Crystal	Symmetry	System	Theory	Result
VRhCa2O6	P21/c	-	r2SCAN+U	volume 10.9 Å³/atom
TlCoO3	Pnma	-	r2SCAN+U	magnetic moment 0.00 μB/atom
NdO	Fm-3m	-	r2SCAN+rVV10	density 8.46 g/cm³; states at Fermi level 0.38 per eV per atom
TaAuLi2Te4	P-42m	compare: mixture	DFT-LDA	calculated band gap in LDA 1.11 eV
BS	C2/m	temperature: 300	Boltzmann equation in the hybrid HSE06+D3	mean lattice thermal conductivity at 300 K by the Boltzmann equation in HSE06 132.42 W/(m K); lattice thermal conductivity in its worst direction at 300 K by the Boltzmann equation in HSE06 7.85 W/(m K); ratio of the best direction's lattice thermal conductivity to the worst's at 300 K by the Boltzmann equation in HSE06 33.48; mean width of the phonons, as a share of their frequency, at 300 K by the Boltzmann equation in HSE06 0.26 %; share of the lattice thermal conductivity that is tunnelling between modes at 300 K by the Boltzmann equation in HSE06 0.08 %
IrLaSr4	I4/m	-	r2SCAN meta-GGA	shear modulus 12 GPa; Young's modulus 28 GPa
HfMgCu2O4	C2/m	temperature: 300	HSE06 hybrid DFT	lattice thermal conductivity in its best direction at 300 K by the Boltzmann equation in HSE06 19.81 W/(m K); mean lattice thermal conductivity with one isotope of each element at 300 K by the Boltzmann equation in HSE06 13.27 W/(m K); share of the heat-carrying phonons' scattering that is by four-phonon collisions at 300 K by the Boltzmann equation in HSE06 10.3 %; free path beyond which half of the heat is carried at 300 K by the Boltzmann equation in HSE06 118.0 nm; lattice thermal conductivity along a at 300 K by the Boltzmann equation in HSE06 19.30 W/(m K); lattice thermal conductivity along b at 300 K by the Boltzmann equation in HSE06 12.46 W/(m K)
3C-RuBaO3 (110) surface	-	-	r2SCAN meta-GGA	work function 4.81 eV
PdBiY4Te3	R3m	-	r2SCAN+rVV10	mean ε2 of the transitions between bands from 800 to 2500 nm 7.3; mean absorption of a small sphere in water from 700 to 1350 nm 18.7 μm² per μm³; mean absorption of a small sphere in water from 400 to 700 nm 13.3 μm² per μm³
β-V2N	P-31m	-	r2SCAN meta-GGA	shear modulus 151 GPa; Young's modulus 385 GPa
VNb2AlLi2O10	I4/m	-	r2SCAN meta-GGA	electronic permittivity 4.60; lowest optical vibration -79 cm⁻¹; highest vibration at Γ, with the longitudinal shift 1060 cm⁻¹; largest principal refractive index 2.22; largest principal Born charge of Nb 9.86 e
Bi2GaRh3	P-62m	spin-orbit: if heavy	the Boltzmann equation for a metal (r2SCAN, scaled by Ziman's formula, with PBEsol's spin-orbit correction)	phonon-limited resistivity at 77 K by Ziman's formula in r2SCAN, with any correction for spin-orbit coupling 5.47 μΩ cm